MgZnSi2P4 in I-4 by r2SCAN+rVV10 → bulk elastic modulus 88 GPa
CdZn4Se5 in R3m by r2SCAN+rVV10 → bulk elastic modulus 64 GPa
trirutile nickel tantalate by r2SCAN+rVV10 → bulk elastic modulus 216 GPa
Sr16BiSc7W8O48 in P-1 by r2SCAN+U → bulk elastic modulus 158 GPa
NiAs-type vanadium phosphide by DFT (r2SCAN) → bulk elastic modulus 122 GPa
YSc4Zr in Amm2 by DFT (r2SCAN) → bulk elastic modulus 57 GPa
Er2Ni2Al in Immm by DFT (r2SCAN) → bulk elastic modulus 102 GPa
Ba4In6O13 in Iba2 by r2SCAN+rVV10 → bulk elastic modulus 119 GPa
SmHO in F-43m by DFT (r2SCAN) → bulk elastic modulus 127 GPa
Y2W3Ge4 in Pnma by DFT (r2SCAN) → bulk elastic modulus 156 GPa
Cs2ThTe3 in C2/m by r2SCAN+rVV10 → bulk elastic modulus 23 GPa
SrGaAs in P3m1 by DFT (r2SCAN) → bulk elastic modulus 46 GPa
V2FeB2 in P4/mbm by DFT (r2SCAN) → bulk elastic modulus 262 GPa
Pb7Sn8MoTe16 in Fmm2 by r2SCAN+rVV10 → bulk elastic modulus 39 GPa
Sr3Ir in P-31m by r2SCAN+rVV10 → bulk elastic modulus 16 GPa
ZrNbSb in I4/mmm by DFT (r2SCAN) → bulk elastic modulus 133 GPa